First-principles data

When SrLaVO$_{4}$ in I4mm, No. 107 is calculated with PBEsol, the net magnetic moment μ is 0.26 Bohr magnetons per atom.
We ran r2SCAN on Nb$_{3}$WFe$_{2}$ in P4/mmm, No. 123 (opposite spins on successive (110) layers) and found that its net magnetic moment μ is 0.00 Bohr magnetons per atom.
We ran vdW-DF2 on MnGe$_{2}$O$_{5}$ in P$\bar{1}$, No. 2 (remark: not the ground state) and found that its net magnetic moment μ is 0.62 Bohr magnetons per atom.
We ran MACE-MPA-0 (machine-learned potential) on Ta$_{2}$Co$_{2}$AlAs in Ama2, No. 40 and found that its G$_{VRH}$ is 48.87 GPa, its Young's modulus E in the Hill approximation is 135.4 GPa, its frequency of the highest optical mode at Γ in the computed cell is 310.2 1/cm, its total energy with respect to the I$\bar{4}$2d-ordered phase is 13.77 meV per atom, its Poisson's ratio (Hill) is 0.385 and its polycrystalline longitudinal elastic wave velocity v$_{l}$ is 5.051 km s⁻¹.
We ran r2SCAN on MoInO$_{4}$ in Cmmm, No. 65 and found that its formation energy from the elements is -2.00 eV per atom.
We ran LDA on ZrTiMoO$_{6}$ in Cm, No. 8 and found that its maximum local spin moment is 1.347 μ_B.
We ran PBEsol on CsCaBiBr$_{6}$ in P$\bar{3}$1c, No. 163 and found that its formation energy from the elements is -1.58 eV per atom.
When tetragonal perovskite SrSnO$_{3}$ (-3.6% uniaxial strain parallel to [110]) is calculated with rigid-ion Morse (force field), the E$_{strained}$ − E$_{unstrained}$ is 13.54 meV per atom and the σ$_{uniaxial}$ (tensile > 0) is -9.336 GPa.